DFT results

Task: estimate the DFT-r2SCAN result for Ca2InSbO6 (space group P21/c).
Answer: rms displacement of Ca along the a axis at 298 K 0.081 Å, u_rms(Ca) along b at 298 K 0.077 Å, root-mean-square displacement of calcium along the c axis at 298 K 0.087 Å, rms displacement of In along the a axis at 298 K 0.062 Å, u_rms(In) along b at 298 K 0.059 Å and root-mean-square displacement of indium along the c axis at 298 K 0.060 Å

Q: What does r2SCAN+U give for AlCrSbO6 (space group P42nm) (at 600 K)?
A: The lattice component of thermal conductivity (κ_l) is 8.2 W/mK, the phonon thermal conductivity of the isotopically pure crystal is 8.2 W/mK, the lattice thermal conductivity of a polycrystal with 100 nm grains is 6.1 W/mK, the lattice thermal diffusivity (D_lat) is 2.2 mm²/s, the constant-volume volumetric heat capacity ρc_v is 3.75 MJ/(m³ K) and the anharmonic phonon linewidth as a percentage of phonon frequency (weighted by heat capacity) is 2.2.